[hybrid DFT (HSE06)] rhombohedral SnLiF3 (R3m): calculated bandgap energy = 4.9 eV
[hybrid DFT (HSE06)] orthorhombic Pt4Fe3Mo (Pmma): calculated bandgap energy = 0.0 eV